Bi2SSe2 in R-3m, #166, sheet, thickness of 2 layers by PBE+D3 -> conduction band minimum below the vacuum level 5.3 eV
CdHgTe2(11-20) slab in P3m1, #156, 6.9 Å thick by HSE06 -> conduction band minimum below the vacuum level 3.7 eV
PbSnO2 in P4mm, #99, sheet, thickness of 2 layers by rev-vdW-DF2 (remark: doubtful) -> conduction band minimum below the vacuum level 2.2 eV
Pt3S2Se4, sheet by WC -> conduction band minimum below the vacuum level 4.4 eV
LT-TiPtGe(110) slab, 10.5 Å thick by LDA -> conduction band minimum below the vacuum level 4.4 eV
SnSiO4(010) slab in Pc, #7, 16.0 Å thick by HSE06@PBE -> conduction band minimum below the vacuum level 5.2 eV
PdPtTeSeS2, sheet by PBEsol (remark: doubtful) -> conduction band minimum below the vacuum level 3.8 eV
Sc2TiSiO7 in Cm, (010) surface, 12.9 Å film by WC -> conduction band minimum below the vacuum level 2.5 eV